When crystalline Ta3ZrC4 on amorphous HfO2 with 4.5 O/nm² between them is calculated with DFT-r2SCAN (remark: a learned potential made the glass; this method failed its lab check), the effective gate work function φm,eff is 3.817 eV.
We ran HSE06+SOC on the Zn0.5625Mg0.4375S0.375Te0.625/Cd0.375Mg0.625Se0.8125Te0.1875 interface, strained to GaSb (001) and found that its conduction-band offset (Cd0.375Mg0.625Se0.8125Te0.1875 minus Zn0.5625Mg0.4375S0.375Te0.625) is -0.412 eV, its valence-band offset (Zn0.5625Mg0.4375S0.375Te0.625 minus Cd0.375Mg0.625Se0.8125Te0.1875) is 0.548 eV, its theoretical band gap of Zn0.5625Mg0.4375S0.375Te0.625 is 2.137 eV and its theoretical band gap of Cd0.375Mg0.625Se0.8125Te0.1875 is 2.273 eV.
We ran r²SCAN with HSE06 band edges on Be5Au/α-Ga2O3(0001) (remark: this method failed its lab check) and found that its n-type barrier height is -0.69 eV and its p-type barrier height is 5.32 eV.
We ran r²SCAN+rVV10 on V-terminated V2AlC(0001) covered by Cu3Au(111) and found that its interfacial cleavage energy is 4.01 J/m², its min(W_sep, 2γ_metal) is 3.26 J/m², its θc is 0 deg and its interfacial distance is 2.21 Å.
We ran r²SCAN+rVV10 with HSE06 band edges on CdSnP2(110)/ZnGeAs2(110) (remark: not checked against measurements) and found that its valence-band offset (CdSnP2 minus ZnGeAs2) is -0.41 eV and its conduction-band offset (CdSnP2 minus ZnGeAs2) is -0.24 eV.
We ran a dielectric-dependent hybrid+SOC on the CaHfO3/PbTiO3 interface, strained to SrTiO3 (001) and found that its valence-band offset (CaHfO3 minus PbTiO3) is -1.426 eV, its theoretical band gap of CaHfO3 is 6.712 eV and its theoretical band gap of PbTiO3 is 2.410 eV.
When tetragonal ZrO2(100) (distorted by relaxation) on top of RuAl(110) is calculated with r²SCAN+rVV10 (remark: this method missed its lab check), the high-frequency relative permittivity ε∞ of the film normal to the interface is 5.27.
When La2SiO5(10-1)/SiO2(100) (I-42d) is calculated with r²SCAN+rVV10 with HSE06 band edges, the valence-band offset (La2SiO5 minus SiO2) is 1.87 eV and the conduction-band offset (La2SiO5 minus SiO2) is 0.28 eV.
When YSn3 on AlN(10-10) is calculated with r²SCAN with HSE06 band edges (remark: this method failed its lab check), the n-type barrier height is 2.51 eV and the p-type barrier height is 3.10 eV.
When Sb(0001) on Mg-ended KMgF3(001) (cubic perovskite structure) is calculated with r²SCAN+rVV10 (remark: this method failed a lab check: a work of adhesion's change between two substrates), the interfacial cleavage energy is 0.24 J/m², the min(W_sep, 2γ_metal) is 0.24 J/m² and the θc is 101 deg.
When 4H-SiC with a Ti0.8La0.2O1.38N0.35 overlayer is calculated with r²SCAN with hybrid band edges (remark: a learned potential made the glass; this method failed a lab check: barrier for electrons), the conduction band offset (Ti0.8La0.2O1.38N0.35 relative to 4H-SiC) is -0.778 eV.
When P-4m2 CdZnTe2(100) [zincblende (110)] on R-3 CaPdF6(01-12) is calculated with r²SCAN+rVV10 with HSE06 band edges, the valence-band offset (CdZnTe2 minus CaPdF6) is 3.65 eV and the conduction-band offset (CdZnTe2 minus CaPdF6) is 0.75 eV.
We ran r²SCAN+rVV10 with HSE06 band edges on TiO2-terminated BaTiO3(001) covered by Pd(001) and found that its n-type barrier height is 0.51 eV.
We ran DFT-r2SCAN on a crystalline HfNbC2/ZrO2 stack, with 4.5 O/nm² at the interface (remark: a learned potential made the glass) and found that its work function of the separated electrode is 4.992 eV.
When ScCu on InGaAs2(001) is calculated with DFT-r2SCAN, the interface energy E_int is -0.97 J/m².
We ran r²SCAN+rVV10 with HSE06 band edges on AlAsO4(0001)/Sr3V2O8(0001) and found that its valence-band offset (AlAsO4 minus Sr3V2O8) is -0.90 eV and its conduction-band offset (AlAsO4 minus Sr3V2O8) is 0.10 eV.
We ran a dielectric-dependent hybrid+SOC on the La0.5Y0.5Ga0.5In0.5O3/YScO3 interface, strained to YScO3 (001) (remark: this method failed a lab check: barrier for electrons) and found that its conduction-band offset (YScO3 minus La0.5Y0.5Ga0.5In0.5O3) is 1.314 eV.
We ran HSE06+SOC on the AlxGa1−xAs (x = 0.0625)/AlxGa1−xAs (x = 0.3125) interface, strained to GaAs (001) and found that its conduction-band offset (Al0.3125Ga0.6875As minus Al0.0625Ga0.9375As) is 0.200 eV, its valence-band offset (Al0.0625Ga0.9375As minus Al0.3125Ga0.6875As) is 0.145 eV, its theoretical band gap of Al0.0625Ga0.9375As is 1.373 eV and its theoretical band gap of Al0.3125Ga0.6875As is 1.718 eV.
We ran r²SCAN+rVV10 with HSE06 band edges on Mg(0001) on HfO2(−111) (baddeleyite structure) and found that its n-type barrier height is 1.35 eV.
When cubic HfO2(110) on top of KTaO3(110) is calculated with r²SCAN+rVV10, the work of separation (WoS) is 1.94 J/m², the d_min (film–substrate) is 1.91 Å and the dipole potential step across the interface is 0.56 eV.
When Ti5Te4 on c-BN(001) is calculated with DFT-r2SCAN, the interface energy E_int is 3.29 J/m².
We ran r²SCAN+rVV10 on PtSb(10-10) on top of TiGa3(001) and found that its work of separation (WoS) is 1.88 J/m², its d_min (film–substrate) is 2.42 Å and its contact potential difference V_CPD is 0.25 eV.
When Ni2Si(001) on top of Ca2Si(001) is calculated with r²SCAN+rVV10, the d_min (film–substrate) is 2.34 Å and the dipole potential step across the interface is 1.93 eV.
When Hf/InGaAs2(110) is calculated with r²SCAN with HSE06 band edges (remark: this method failed a lab check: a barrier's change between two contacts on one III–V crystal; this method failed a lab check: a barrier's change between two nitrides or other such compounds on Si or Ge), the n-type barrier height is -0.05 eV and the p-type barrier height is 0.57 eV.
When the ZnTe/AlxGa1−xSb (x = 0.6875) interface, strained to GaSb (110) is calculated with HSE06+SOC (remark: this method failed a lab check: barrier for electrons), the conduction-band offset (Al0.6875Ga0.3125Sb minus ZnTe) is -0.065 eV.
We ran r²SCAN+rVV10 with HSE06 band edges on cubic PbTiO3(100)/InGaP2(001) [zincblende (100)] and found that its valence-band offset (PbTiO3 minus InGaP2) is -1.49 eV and its conduction-band offset (PbTiO3 minus InGaP2) is -0.56 eV.
When the AlxGa1−xN (x = 0.5625)/In0.0625Al0.625Ga0.3125N interface, strained to GaN (0001) is calculated with HSE06+SOC, the conduction-band offset (In0.0625Al0.625Ga0.3125N minus Al0.5625Ga0.4375N) is -0.113 eV, the theoretical band gap of Al0.5625Ga0.4375N is 4.217 eV and the theoretical band gap of In0.0625Al0.625Ga0.3125N is 4.174 eV.
When MgGeAs2(110)/GaAs(110) is calculated with DFT-HSE06 (remark: not checked against measurements), the valence-band offset (MgGeAs2 minus GaAs) is -0.30 eV and the conduction-band offset (MgGeAs2 minus GaAs) is -0.11 eV.
We ran r²SCAN with HSE06 band edges on Pt2Si on InAlAs2(001) (remark: this method failed a lab check: a barrier's change between two contacts on one III–V crystal; this method failed a lab check: a barrier's change between two nitrides or other such compounds on Si or Ge) and found that its n-type barrier height is 0.78 eV and its p-type barrier height is 0.58 eV.
When AcH2(111) on top of MgTiO3(0001) is calculated with r²SCAN+rVV10, the d_min (film–substrate) is 2.35 Å and the dipole potential step across the interface is 0.09 eV.
When Fm-3m ScS(100) on P63/mmc Lu(10-10) is calculated with r²SCAN+rVV10, the work of separation (WoS) is 1.57 J/m², the d_min (film–substrate) is 2.62 Å and the contact potential difference V_CPD is -0.94 eV.
We ran r²SCAN with HSE06 band edges on YCu2/c-BN(110) (remark: this method failed its lab check) and found that its n-type barrier height is 2.53 eV and its p-type barrier height is 3.25 eV.